According to r2SCAN+rVV10, a (100) slab in vacuum with 8 cation layers cleaved from bulk rock-salt MgO (space group Fm-3m) (cell: 2×2, cell area: 35 Å², H2O uptake: 2 per face per cell) (remark: not checked against measurements) has an energy relative to the bulk rock salt (Fm-3m) phase and free H2O at 0 K of 73.3 meV per cation.